Formula & Symmetry & Theory & Remark & Direction-averaged hole mass m$_{h}$ (harmonic mean) [m₀] \\
\hline
AgAlO$_{4}$Si & I$\bar{4}$, no. 82 & TASK & doubtful & 5.313 \\
barium yttrium tantalate (Ba$_{2}$YTaO$_{6}$) & C2/m, no. 12 & PBEsol & doubtful & 6.037 \\